First-principles data

DFT (LDA) predicts that a 2D sheet of Sn₄S₅Se₃ (-1% uniaxial strain in its plane, at right angles to a shortest lattice vector) has a ΔE vs. the undeformed cell of 0.973 meV/atom and a uniaxial stress (tension positive) of -0.706 N/m.

DFT-r2SCAN predicts that Ga3AlSb4 (space group P3m1) has a calculated density of 5.167 g/cc, a mean distance to the closest neighbouring atom of 2.659 angstrom, a lattice parameter along the a axis of 4.334 angstrom, a cell parameter along the c axis of 14.29 angstrom and an average nearest-neighbor distance at the 4-coordinate Sb site of 2.662 angstrom.

DFT-PBE predicts that KLiNb₂O₆ (space group R32, no. 155) has a formation energy of -2.62 eV/atom.

HSE06@PBE predicts that Al2PBr (space group R3m) has a theoretical bandgap of 1.11 eV.

DFT-PBEsol gives GaVO₄ (space group Cmmm, no. 65) (at 10 GPa) a mh* (harmonic average over directions) of 1.656 mₑ.

DFT-PBEsol predicts that HfZrTi₂O₈ (space group Cmm2, no. 35) (+0.5% uniaxial strain along [100]) has an atomic volume of 11.5 Å³/atom.

DFT-PBE predicts that TaW (space group Cmmm, no. 65) (+3% uniaxial strain along [010]) has a lattice parameter along the a axis of 3.210 angstrom, a b-axis lattice constant of 4.761 angstrom, a cell parameter along the c axis of 4.511 angstrom, a calculated density of 17.57 g/cc, a mean distance to the closest neighbouring atom of 2.768 angstrom and a shortest W–X distance (X in the first shell) of 2.768 angstrom.

PBE+D3 predicts that Ga₂NSb (space group P3m1, no. 156) has an electronic DOS in a window of about ±0.2 eV centered on the Fermi energy of 0.352 states/eV per atom.